Computed values

The reaction O-TaCl4* + H2O → O-TaCl3(OH)* + HCl (co-reactant's ligand exchange; following O-H* + TaCl5 → O-TaCl4* + HCl; the grafted Ta is bonded to one O and two OH of the surface) on hydroxylated α-Al2O3(0001), with 15.3 bridging OH per nm² (1.37 nm² cell) was studied in r2SCAN+rVV10, where its E_HOMO − E_vac of the slab before the reaction step equals -7.05 eV, its slab LUMO energy relative to vacuum before the reaction step equals -3.67 eV and its change in outward electric dipole moment per cell on forming the activated complex from the unreacted surface equals 0.10 e Å.

A surface In atom (bonded to 3 P, and to 2 F of the adsorbate; 2.4 Å below the adsorbate-free surface's top heavy atom) beside reacted ClF3 (split into Cl (on In and P), 2 × F (on In) and F (on P)) on InP(110) (clean surface) (surface concentration Γ = 0.68 nm⁻²) was studied in r2SCAN ΔSCF on r2SCAN+rVV10 geometries (remark: its lab check passed, but had no case like this; its calibration, in a metal, may not carry over; other products may be lower), where its In 3d5/2 core-level binding energy (CLBE, from the surface's pre-adsorption vacuum level, aligned to one measured peak) equals 449.42 eV.

crystalline InGaZnO₄ (R3m) at a substitutional Y doping level of 1.4×10²¹/cm³ (Zn-site fraction 11.1%) (crystal with separate Ga and Zn layers, neutral dopants in a periodic supercell, undoped r2SCAN lattice parameters, without SOC) was studied in HSE06 on r2SCAN geometries (remark: not checked against measurements), where its scattering potential of the dopant for conduction electrons (product of cell volume and r.m.s. matrix element, wave vector change 0.73 Å⁻¹, 1.51 eV from the band edge) equals 5 eV Å³.

The reaction O-WF3(OH)2* + H2O → O-WF2(OH)3* + HF (co-reactant's ligand exchange; following O-H* + WF6 → O-WF5* + HF and then O-WF5* + H2O → O-WF4(OH)* + HF and then O-WF4(OH)* + H2O → O-WF3(OH)2* + HF; the grafted W is bonded to one O of the surface) on (101) face of α-cristobalite (SiO₂) bearing 4.9 single silanols (≡Si–OH) per square nanometre (calculated in a cell of 1.63 square nanometers) was studied in rev-vdW-DF2//r2SCAN+rVV10 (remark: not checked against measurements), where its energy change on reactant adsorption (adsorbed minus separated) equals -0.80 eV, its reaction energy after byproduct desorption, relative to the separated reactants equals 0.37 eV, its E_rxn at the preferred site among those considered (non-interacting reactants to non-interacting products) equals 0.31 eV, its energy of reaction with all products still adsorbed, relative to the isolated reactants equals -0.21 eV and its E_des of the gas-phase product equals 0.58 eV.

The etch step (*NH)(*O)Si(OH)2 + H2O(g) → (*NH)Si(OH)3 + *OH (H2O breaking the Si-O back bond; once the site has reacted with 1 H2O) on a-Si₂N₂O (1.7 NH₂ nm⁻², 3.4 OH nm⁻², 3.4 NH nm⁻²) (reaction site: Si, initial bonds to O: 1.62, 1.63 and 1.66 Å, to N: 1.71 Å, bond broken: 1.66 Å, cell area: 1.18 nm²) was studied in r2SCAN+rVV10 (remark: one patch of a glass that a learned potential made; one site of one small amorphous model; the surface is metastable, as it has a lower form), where its E_HOMO − E_vac of the slab before reaction equals -5.32 eV and its lowest unoccupied level of the slab relative to the vacuum level before reaction equals -0.92 eV.

Iridium impurity atoms dissolved in RuTi [Pm-3m, cubic] (chemical potentials bounded by the elemental phases or spontaneous vacancy formation, competing compounds not considered) was studied in RPBE on r2SCAN geometries (remark: the same calculation in r2SCAN missed its lab check; this route is in doubt), where its Ru-rich equilibrium activation enthalpy of diffusion via V_Ru, with its most stable site as the zero of energy equals 6.72 eV, its Q (V_Ti mechanism, equilibrium, Ru-rich, from the most stable site) equals 5.45 eV, its Q (V_Ru mechanism, equilibrium, Ti-rich, from the most stable site) equals 5.24 eV and its Ti-rich equilibrium activation enthalpy of diffusion via V_Ti, with its most stable site as the zero of energy equals 9.89 eV.

A Zn atom (bonded to 3 O at 1.93 to 2.10 Å and 1 N at 2.04 Å; bonded to the added N; 5.4 Å into the amorphous InGaZn4O7 from the interface) at N on O's site with added H (charge 0; 6.8 Å into the amorphous InGaZn4O7 from the interface) in a stack of amorphous Al₂O₃/amorphous InGaZn₄O₇ heterostructure was studied in HSE06 hybrid DFT (remark: one small model of the interface; includes a wider rearrangement of the stack), where its net charge on Zn from ground-state IAO population analysis equals 1.45 e.

Within HSE06 hybrid DFT, a defect pair of Hf-site Nb and Hf-site In (Nb_Hf–In_Hf) in monoclinic hafnium oxide [P2₁/c, monoclinic] (charge +1, spin 1/2, about C1 symmetry, nucleus: O with 2 Hf at 2.14 to 2.23 Å and 1 In at 2.21 Å, with the most spin) is found to have a ¹⁷O isotropic hyperfine coupling constant of -47.1 MHz, an A_dip(¹⁷O) (A∥ = A_iso + 2A_dip) of -125 MHz, an electric quadrupole interaction constant eQV_zz/h of O-17 of -14.2 MHz, an asymmetry parameter of the electric-field-gradient (EFG) tensor of 0.17, a net spin within the atom's Voronoi cell of 0.845 electrons and a l = 0 projected spin population in the atom's PAW sphere of 0.012 electrons.